We ran LAK on r²SCAN geometries on an O atom (bonded to 4 Zn; 3.00 Å from the defect) at an O vacancy holding one H (charge +1; as H on metal; the missing O was bonded to 4 Zn; nearest metals Zn at 1.9 Å, Zn at 1.9 Å, Zn at 2.1 Å, Zn at 2.6 Å and Zn at 3.2 Å) in amorphous oxide of In and Zn in the atomic ratio 1:5 (remark: such values missed their lab check; a learned potential made the glass) and found that its electric quadrupole coupling constant C_Q of the O-17 nucleus is 1.63 MHz.

When an O atom (bonded to 1 In, 2 Ga and 1 Zn; 3.38 Å from the defect) at an O vacancy holding one H (charge -1; as H on metal; the missing O was bonded to 2 In, 1 Ga and 1 Zn; nearest metals Ga at 1.6 Å, In at 2.1 Å, In at 2.2 Å, Zn at 2.9 Å and Zn at 3.0 Å) in amorphous mixed oxide of indium, gallium and zinc in the atomic proportions 3:2:1 is calculated with r²SCAN (remark: such values missed their lab check; a learned potential made the glass; it may ionize in a larger cell; metals trap two of the electrons, and in HSE06 such forms are almost never as stable as charge +1; the sign means little, as η is near 1), the electric quadrupole coupling constant C_Q of the O-17 nucleus is 1.39 MHz and the electric field gradient asymmetry parameter is 0.95.

We ran r²SCAN on an O atom (bonded to 1 In and 2 Ga; 3.07 Å from the defect) at an O vacancy with two H 4.2 and 7.2 Å away (charge +2; as one H on metal and a hydroxyl; the missing O was bonded to 3 Ga; the metals nearest to the vacant site are Ga at 1.9 Å, Ga at 2.2 Å, Ga at 2.3 Å, Ga at 3.0 Å and Ga at 3.0 Å) in amorphous oxide of In and Ga in the atomic ratio 1:5 (remark: such values missed their lab check; a learned potential made the glass) and found that its electric quadrupole coupling constant C_Q of the O-17 nucleus is 5.53 MHz and its electric field gradient asymmetry parameter is 0.35.

When an O atom (bonded to 1 In, 2 Ga and 1 Zn; to 1 In, 1 Ga and 2 Zn without the defect; 3.99 Å from the defect) at an O vacancy (charge +2; the missing O was bonded to 1 In and 2 Zn; nearest metals Zn at 2.0 Å, In at 2.2 Å, Zn at 2.4 Å, Ga at 2.7 Å and Ga at 2.7 Å) in InGaZnO4 with an amorphous structure is calculated with LAK on r²SCAN geometries (remark: such values missed their lab check; a learned potential made the glass), the electric quadrupole coupling constant C_Q of the O-17 nucleus is 1.99 MHz.

When an O atom (bonded to 1 In and 2 Ga; 2.95 Å from the defect) at an O vacancy holding one H (charge +1; as H on metal; the missing O was bonded to 1 In and 3 Ga; nearest metals Ga at 1.9 Å, Ga at 1.9 Å, Ga at 2.4 Å, In at 2.7 Å and Ga at 3.2 Å) in amorphous oxide of In and Ga in the atomic ratio 1:2 is calculated with r²SCAN (remark: such values missed their lab check; a learned potential made the glass), the electric quadrupole coupling constant C_Q of the O-17 nucleus is 5.54 MHz and the electric field gradient asymmetry parameter is 0.59.

When an O atom (bonded to 3 Ga; 2.75 Å from the defect) at an O vacancy (charge +2; the missing O was bonded to 3 Ga; nearest metals Ga at 1.6 Å, Ga at 2.2 Å, Ga at 2.6 Å, Ga at 3.3 Å and Ga at 3.4 Å) in amorphous oxide of Ga and Zn in the atomic ratio 5:1 is calculated with HSE06 on r²SCAN geometries (remark: such values missed their lab check; a learned potential made the glass; includes a lasting rearrangement of the glass), the electric quadrupole coupling constant C_Q of the O-17 nucleus is 4.81 MHz.

We ran r²SCAN on an O atom (bonded to 1 In and 2 Ga; 3.83 Å from the defect) at an O vacancy (charge 0; the missing O was bonded to 2 Ga and 1 Zn; nearest metals Zn at 1.6 Å, Ga at 1.7 Å, Ga at 2.3 Å, Ga at 2.8 Å and Zn at 3.7 Å) in amorphous mixed oxide of indium, gallium and zinc in the atomic proportions 1:2:1 (remark: such values missed their lab check; a learned potential made the glass) and found that its electric quadrupole coupling constant C_Q of the O-17 nucleus is 5.41 MHz and its electric field gradient asymmetry parameter is 0.14.

When an O atom (bonded to 3 In and 1 Zn; 3.54 Å from the defect) at interstitial H (charge -1; as a hydroxyl; nearest metals Zn at 2.2 Å, Zn at 2.4 Å, Zn at 2.5 Å, In at 2.7 Å and In at 2.7 Å) in amorphous oxide of In and Zn in the atomic ratio 1:2 is calculated with LAK on r²SCAN geometries (remark: such values missed their lab check; a learned potential made the glass; metals trap two of the electrons, and in HSE06 such forms are almost never as stable as charge +1; includes a lasting rearrangement of the glass; the sign means little, as η is near 1), the electric quadrupole coupling constant C_Q of the O-17 nucleus is -1.75 MHz.

We ran LAK on r²SCAN geometries on an O atom (neighbours Zn at 1.89 Å (which has 4 O), Zn at 1.98 Å (4 O), Zn at 2.04 Å (3 O), Zn at 2.14 Å (4 O); 2.98 Å from the defect) at interstitial H (charge -1; as H on metal; nearest metals Zn at 1.6 Å, Zn at 1.8 Å, Ga at 3.2 Å, Ga at 3.4 Å and Zn at 3.5 Å) in amorphous oxide of Ga and Zn in the atomic ratio 1:2 (remark: such values missed their lab check; a learned potential made the glass; usually not the lowest form at this charge; includes a lasting rearrangement of the glass; the sign means little, as η is near 1) and found that its electric quadrupole coupling constant C_Q of the O-17 nucleus is -1.85 MHz and its electric field gradient asymmetry parameter is 0.92.

When an O atom (bonded to 3 Ga; 3.93 Å from the defect) at interstitial H (charge -1; as a hydroxyl; nearest metals Ga at 2.1 Å, Ga at 2.3 Å, In at 2.4 Å, Zn at 2.7 Å and Zn at 3.2 Å) in amorphous In-Ga-Zn oxide (In:Ga:Zn = 2:3:1) is calculated with LAK on r²SCAN geometries (remark: such values missed their lab check; a learned potential made the glass; the structure isn't a minimum in HSE06; metals trap two of the electrons, and in HSE06 such forms are almost never as stable as charge +1), the electric quadrupole coupling constant C_Q of the O-17 nucleus is 4.84 MHz.

When an O atom (bonded to 5 Zn at 1.87 to 2.22 Å) in amorphous mixed oxide of indium, gallium and zinc in the atomic proportions 1:3:6 (non-defective cell, melt-quench realization 7) is calculated with LAK on r²SCAN geometries (remark: such values missed their lab check; a learned potential made the glass), the electric quadrupole coupling constant C_Q of the O-17 nucleus is 3.36 MHz.

When an O atom (of a hydroxyl; neighbours Ga at 1.95 Å (which has 3 O), In at 2.16 Å (5 O); H at 1.015 Å; 1.02 Å from the defect) at interstitial H (charge -1; as a hydroxyl; nearest metals Ga at 2.3 Å, In at 2.4 Å, Ga at 2.6 Å, In at 2.6 Å and In at 3.4 Å) in amorphous In-Ga oxide (In:Ga = 3:1) is calculated with HSE06 on r²SCAN geometries (remark: such values missed their lab check; a learned potential made the glass; it may ionize in a larger cell; metals trap two of the electrons, and in HSE06 such forms are almost never as stable as charge +1), the electric quadrupole coupling constant C_Q of the O-17 nucleus is 5.02 MHz and the electric field gradient asymmetry parameter is 0.38.